DFT results

low-density amorphous InGaZnO4 (5.24 g/cm³), O atom (bonded to 1 In and 2 Ga; 3.95 Å from the defect) at interstitial H (charge -1; as H on metal; nearest metals In at 1.8 Å, Zn at 2.7 Å, Zn at 2.7 Å, Ga at 2.9 Å and Ga at 3.3 Å)
functional: LAK on r2SCAN geometries
remark: such values missed their lab check; a learned potential made the glass; usually not the lowest form at this charge
oxygen-17 quadrupolar coupling C_Q: 4.97 MHz